Computed values

Q: What does r2SCAN+rVV10 shifted to the HSE06 gap give for AgAuAl2Te4 (space group I-42m, No. 121)?
A: The real part of the refractive index at 589 nm with the electric field perpendicular to c is 3.29 and the index of refraction along c at a wavelength of 589 nm is 3.50.

Task: estimate the r2SCAN shifted to the HSE06 gap result for β-Sn2P2O7.
Answer: RI at 589 nm (36° from the c axis) 1.86, refractive index at 589 nm in a direction 17° from the b axis 1.88 and RI at 589 nm (54° from the c axis) 1.92

Q: What does r2SCAN shifted to the HSE06 gap give for Mg(HSeO3)2 (space group P21/c, No. 14)?
A: The nb(589 nm) is 1.72, the index of refraction at 16° to the a-axis for a wavelength of 589 nm is 1.80 and the RI at 589 nm (47° from the c axis) is 1.81.

Q: What does r2SCAN+U shifted to the HSE06 gap give for FrU(PO4)2 (space group P-3m1, No. 164)?
A: The real part of the refractive index at 589 nm with the electric field perpendicular to c is 1.69 and the index of refraction along c at a wavelength of 589 nm is 1.71.

Task: estimate the r2SCAN shifted to the HSE06 gap result for NaLiMgSe2 (space group P3m1).
Answer: real part of the refractive index at 589 nm with the electric field perpendicular to c 2.14 and index of refraction along c at a wavelength of 589 nm 2.18

Task: estimate the r2SCAN shifted to the HSE06 gap with spin–orbit coupling result for ZrI4 (space group C2/c, No. 15).
Answer: refractive index at 589 nm nearly normal to the ab plane 2.61, nb(589 nm) 2.70 and index of refraction at 9° to the a-axis for a wavelength of 589 nm 2.71

Task: estimate the r2SCAN+rVV10 shifted to the HSE06 gap result for C14H12Cl2O2 (space group P-1, No. 2).
Answer: index of refraction at 39° to the a-axis for a wavelength of 589 nm 1.57, RI at 589 nm (22° from the c axis) 2.04 and refractive index at 589 nm in a direction 26° from the b axis 2.24

Task: estimate the r2SCAN shifted to the HSE06 gap result for AcRh(BO3)2 (space group R-3, No. 148).
Answer: real part of the refractive index at 589 nm with the electric field perpendicular to c 2.05 and index of refraction along c at a wavelength of 589 nm 1.89

Task: estimate the r2SCAN+rVV10 shifted to the HSE06 gap result for C10H7ClN2O2 (space group P21, No. 4).
Answer: RI at 589 nm (28° from the c axis) 1.91, nb(589 nm) 2.54 and index of refraction at 20° to the a-axis for a wavelength of 589 nm 2.62

Task: estimate the r2SCAN+rVV10 shifted to the HSE06 gap result for KAuCl2 (space group R-3m).
Answer: real part of the refractive index at 589 nm with the electric field perpendicular to c 1.58 and index of refraction along c at a wavelength of 589 nm 1.77

Q: What does r2SCAN+U shifted to the HSE06 gap give for NaCrV2O7 (space group C2, No. 5)?
A: The index of refraction at 13° to the a-axis for a wavelength of 589 nm is 2.14, the nb(589 nm) is 2.19 and the RI at 589 nm (26° from the c axis) is 2.24.

Q: What does r2SCAN shifted to the HSE06 gap give for AlNbO4 (space group I41md, No. 109)?
A: The real part of the refractive index at 589 nm with the electric field perpendicular to c is 2.18 and the index of refraction along c at a wavelength of 589 nm is 2.26.

Q: What does r2SCAN+U shifted to the HSE06 gap give for Y2MnGe4O12 (space group Cmme)?
A: The refractive index na at 589 nm is 1.82, the nb(589 nm) is 1.84 and the index of refraction along c at a wavelength of 589 nm is 1.84.

Task: estimate the r2SCAN shifted to the HSE06 gap with spin–orbit coupling result for Rb2U3HfO12 (space group R-3m).
Answer: real part of the refractive index at 589 nm with the electric field perpendicular to c 2.00 and index of refraction along c at a wavelength of 589 nm 1.98

Task: estimate the r2SCAN+U shifted to the HSE06 gap result for Zn2VO4 (space group P4122, No. 91).
Answer: real part of the refractive index at 589 nm with the electric field perpendicular to c 2.28 and index of refraction along c at a wavelength of 589 nm 2.19

Task: estimate the r2SCAN shifted to the HSE06 gap result for Na5H7S4O18 (space group P-1, No. 2).
Answer: index of refraction at 32° to the a-axis for a wavelength of 589 nm 1.51, refractive index at 589 nm in a direction 24° from the b axis 1.53 and RI at 589 nm (15° from the c axis) 1.54

Q: What does r2SCAN shifted to the HSE06 gap with spin–orbit coupling give for SrCaMgBi2 (space group Cmc21, No. 36)?
A: The refractive index na at 589 nm is 4.22, the nb(589 nm) is 4.01 and the index of refraction along c at a wavelength of 589 nm is 4.30.

Task: estimate the r2SCAN shifted to the HSE06 gap result for MgZn4(Se2O4)(Se2O5)2(SeO3)2 (space group P1, No. 1).
Answer: index of refraction at 38° to the a-axis for a wavelength of 589 nm 2.00, RI at 589 nm (40° from the c axis) 2.04 and refractive index at 589 nm in a direction 49° from the b axis 2.08

Task: estimate the r2SCAN+rVV10 shifted to the HSE06 gap result for Ba3Al2Sb4 (space group Pnma).
Answer: refractive index na at 589 nm 3.89, nb(589 nm) 4.24 and index of refraction along c at a wavelength of 589 nm 4.02

Task: estimate the r2SCAN shifted to the HSE06 gap result for Na3Li2ReO6 (space group C2/m, No. 12).
Answer: RI at 589 nm (32° from the c axis) 2.13, nb(589 nm) 2.18 and index of refraction at 13° to the a-axis for a wavelength of 589 nm 2.20

Q: What does r2SCAN shifted to the HSE06 gap give for Na2BeSiSe4 (space group I-4, No. 82)?
A: The real part of the refractive index at 589 nm with the electric field perpendicular to c is 2.37 and the index of refraction along c at a wavelength of 589 nm is 2.30.

Q: What does r2SCAN+rVV10 shifted to the HSE06 gap give for GaCl3 (space group C2/m, No. 12)?
A: The nb(589 nm) is 1.68, the index of refraction at 3° to the a-axis for a wavelength of 589 nm is 1.74 and the refractive index at 589 nm nearly normal to the ab plane is 1.76.

Task: estimate the r2SCAN shifted to the HSE06 gap result for Zr3Ni4As4 (space group I-42m, No. 121).
Answer: real part of the refractive index at 589 nm with the electric field perpendicular to c 4.55 and index of refraction along c at a wavelength of 589 nm 4.35

Q: What does r2SCAN+U+rVV10 shifted to the HSE06 gap give for MnCl2·H2O (space group Pnma, No. 62)?
A: The refractive index na at 589 nm is 1.74, the nb(589 nm) is 1.73 and the index of refraction along c at a wavelength of 589 nm is 1.72.